DFT results

According to vdW-DF3-opt1, D1a WNi4 has a density of states within about 0.4 eV of the Fermi level of 0.999 states/eV per atom.